formula  space group  system  method  surface energy per unit area [J/m2]
BaCaFeN2  C2/m  (11-1) surface  r²SCAN  0.65